First-principles data

## Sr$_{7}$Ba$_{2}$, (10$\bar{1}$1)-oriented slab, parent-cubic {811} orientation, with a thickness of about 10 Å
PBEsol results
unit cell dimension a: 6.683 Å
lattice constant b: 27.11 Å
average nearest-neighbour interatomic distance: 4.001 Å
vertical height h between the lowest and highest atoms: 9.855 Å

## rhombohedral Sc$_{2}$AsSe [R$\bar{3}$m], (11$\bar{2}$0)-oriented surface, 3.8 Å slab
r²SCAN+SOC results
N(E) within ~0.2 eV of E$_{F}$: 0.720 states/eV per atom